Simulation summary

- Li₃SnSiO₇B (space group P2₁/m): r2SCAN + SOC VB spin splitting 0.00 meV, spin-splitting coefficient αVB 0.00 eV Å, SOC-induced conduction-band spin splitting 0.00 meV, conduction-band spin-splitting coefficient α 0.00 eV Å
- Ca5Si2O8(CO3) (space group P21/c): r2SCAN + SOC VB spin splitting 0.00 meV, spin-splitting coefficient αVB 0.00 eV Å, SOC-induced conduction-band spin splitting 0.00 meV, conduction-band spin-splitting coefficient α 0.00 eV Å
- SnZnP₁₄ (space group Pnma): r2SCAN + SOC VB spin splitting 0.00 meV, spin-splitting coefficient αVB 0.00 eV Å, SOC-induced conduction-band spin splitting 0.00 meV, conduction-band spin-splitting coefficient α 0.00 eV Å
- HfCs₂Cl₈ (space group C2/m): r2SCAN + SOC VB spin splitting 0.00 meV, spin-splitting coefficient αVB 0.00 eV Å, SOC-induced conduction-band spin splitting 0.00 meV, conduction-band spin-splitting coefficient α 0.00 eV Å
- potassium tetrachlorozincate (space group Pnma): r2SCAN + SOC VB spin splitting 0.00 meV, spin-splitting coefficient αVB 0.00 eV Å, SOC-induced conduction-band spin splitting 0.00 meV, conduction-band spin-splitting coefficient α 0.00 eV Å
- CaBa₂C₆O₆N₆ (space group R-3): r2SCAN + SOC VB spin splitting 0.00 meV, spin-splitting coefficient αVB 0.00 eV Å, SOC-induced conduction-band spin splitting 0.00 meV, conduction-band spin-splitting coefficient α 0.00 eV Å
- La₃SbO₄Cl₄ (space group Pmm2): r2SCAN + SOC VB spin splitting 0.00 meV, SOC-induced conduction-band spin splitting 0.00 meV, conduction-band spin-splitting coefficient α 0.07 eV Å
- potassium uranate (space group Pbam): r2SCAN + SOC VB spin splitting 0.00 meV, spin-splitting coefficient αVB 0.00 eV Å, SOC-induced conduction-band spin splitting 0.00 meV, conduction-band spin-splitting coefficient α 0.00 eV Å
- C8H4N2O2 (space group P21/c): r2SCAN + SOC VB spin splitting 0.00 meV, spin-splitting coefficient αVB 0.00 eV Å, SOC-induced conduction-band spin splitting 0.00 meV, conduction-band spin-splitting coefficient α 0.00 eV Å
- CsLiCeTe3 (space group P21/m): r2SCAN + SOC VB spin splitting 0.00 meV, spin-splitting coefficient αVB 0.00 eV Å, SOC-induced conduction-band spin splitting 0.00 meV, conduction-band spin-splitting coefficient α 0.00 eV Å
- Ni₄Zr₂HfSb₄ (space group I-42m): r2SCAN + SOC VB spin splitting 5 meV, spin-splitting coefficient αVB 0.16 eV Å, SOC-induced conduction-band spin splitting 4 meV, conduction-band spin-splitting coefficient α 0.09 eV Å
- In₂Ra₂O₅ (space group Ima2): r2SCAN + SOC VB spin splitting 0.00 meV, SOC-induced conduction-band spin splitting 0.00 meV